{"formula": "amorphous Si38In19Te43", "xc": "r2SCAN+rVV10", "remark": "a learned potential made the glass", "mass density [g/cc]": 4.736, "Young's modulus of elasticity [GPa]": 32.4, "average atomic coordination": 3.10, "mean bond length [angstrom]": 2.623, "energy of formation [eV per atom]": -0.0482}
{"formula": "non-crystalline As9Ge35Se56", "xc": "r2SCAN+rVV10", "remark": "a learned potential made the glass", "mass density [g/cc]": 4.424, "Young's modulus of elasticity [GPa]": 21.1, "average atomic coordination": 2.76, "mean bond length [angstrom]": 2.415, "energy of formation [eV per atom]": -0.151}